Computed values

| formula | space group | case | method | result |
|---|---|---|---|---|
| MoSi2-type Cr2Al | - | +1% uniaxial strain along [110] | CHGNet 0.3.0 (machine-learned potential) | energy relative to the unstrained cell 0.501 meV/atom; uniaxial stress, positive in tension 1.215 GPa |
| Au4VO4 | I-42m | +3% uniaxial strain along [001] | DFT-PBEsol | lattice constant a 8.060 Å; lattice constant c 4.148 Å; density 11.13 g/cm³; mean distance to the nearest neighbour 1.958 Å; shortest distance from O to its first shell of neighbours 1.733 Å; longest distance from O to its first shell of neighbours 1.733 Å |